Task: estimate the r2SCAN result for an O vacancy with added NH near the interface of SiO2 on the polar faces of 4H-SiC (model 3) (0.8 Å into the amorphous SiO2 from interface 1, the Si face, (0001), of 4H-SiC against SiO2) (remark: one site in one model; the passivant doesn't stay bonded at the defect; includes a wider rearrangement of the stack; its rebonding leaves an atom further out short of a bond; not checked against measurements).
Answer: binding energy (positive if bound) relative to a free NH radical (charge +2 before and after) 4.89 eV

Task: estimate the HSE06 result for an O vacancy with added NH near the interface of amorphous SiO2 on amorphous InGaZnO4 (distance from interface 1 into the amorphous SiO2: 0.3 Å) (remark: one site in one model; not checked against measurements).
Answer: binding energy (positive if bound) relative to a free NH radical (charge 0 before and after) 5.91 eV

Q: What does HSE06 give for a V_O+NH defect near the interface of orthorhombic-phase Hf0.5Zr0.5O2(100) on amorphous SiO2 (within orthorhombic-phase Hf0.5Zr0.5O2 at a distance of 0.3 Å from interface 1) (remark: one site in one model; not checked against measurements)?
A: The binding energy (positive if bound) relative to a free NH radical (charge +1 before and after) is 4.28 eV, the binding energy (positive if bound) relative to a free NH radical (charge 0 before and after) is 6.24 eV, the binding energy (positive if bound) relative to a free NH radical (charge -1 before and after) is 5.85 eV, the binding energy (positive if bound) relative to a free NH radical (Fermi level at mid-gap of orthorhombic Hf0.5Zr0.5O2) is 4.09 eV and the binding energy (positive if bound) relative to a free NH radical (Fermi level at the CBM of orthorhombic Hf0.5Zr0.5O2) is 5.33 eV.